DFT results

[r2SCAN+rVV10//rev-vdW-DF2] NHN(a) → NH(a) + N(a) on the Ru(0001) facet (remark: the same calculation in rev-vdW-DF2 missed its lab check): transition-state energy relative to the adsorbed reactant = 0.64 eV
[optB88-vdW//rev-vdW-DF2] the reaction SiI2(CH3)2* → SiI(CH3)2* + I* on Mo(110) (remark: the same calculation in rev-vdW-DF2 missed its lab check; it probably has a faster way to split; further bonds break past the saddle): transition-state energy relative to the adsorbed reactant = 0.02 eV, TS energy vs. gas-phase reactant = -1.49 eV